First-principles data

NiSi (nickel silicide) in Pnma, O bound to the Si vacancy, O adjacent to 1 Si and 3 Ni; r2SCAN+rVV10 on rescaled r2SCAN geometries (remark: not checked against measurements); vacancy trapping energy of interstitial oxygen neglecting zero-point energy (positive when trapping is favorable): 1.14 eV; trapping energy of interstitial oxygen at the vacancy (positive if trapping is favourable, including r2SCAN zero-point energy): 1.15 eV